First-principles data

formula & symmetry & method & reflectivity for light of wavelength 450 nm [%] & reflectivity for light of wavelength 550 nm [%] & reflectivity for light of wavelength 633 nm [%] & reflectivity for light of wavelength 650 nm [%] \\
\hline
Ca2PtGe & Amm2 & r2SCAN & 37 & 51 & 49 & 47 \\